compound, case, theory, remark, surface stress component parallel to the 5.08 Å lattice vector (positive = tensile) [N/m], "transverse surface stress (90° to the 5.08 Å cell axis, tensile > 0) [N/m]", magnitude of the surface stress fxy (x along the 5.08 Å cell edge) [N/m]
"substrate-free ZrO2 film 3 cation layers thick, cut parallel to the (001) plane of the tetragonal P42/nmc crystal", "indexed on a 3.6 × 3.6 × 5.2 Å cell, bare", r2SCAN+rVV10, not checked against measurements, 1.73, 1.73, 0.03